Calculated properties

Formula; Case; Functional; Remark; log₁₀ of the forward rate constant kf (s⁻¹) at 200 °C; log₁₀ of the forward rate constant kf (s⁻¹) at 300 °C; log₁₀ of the forward rate constant kf (s⁻¹) at 400 °C; log10 of the probability of reaction per impinging gas molecule at 300 °C, provided the layer does not block it
reaction Ir(MeCp)(cod)* → Ir(cyclo[CCH2CH2CHCHCH2CH2CH])(MeCp)* + H* on Ir(211) precovered with 7.7 CO per nm²; 1.82 nm² cell, cod: 1,5-cyclooctadiene; harmonic transition-state theory on optB88-vdW//rev-vdW-DF2; "the same calculation in rev-vdW-DF2 missed its lab check on clean surfaces' barriers; may be too fast, as any rise to the separated fragments isn't counted"; -2.4; -0.1; 1.5; -6.9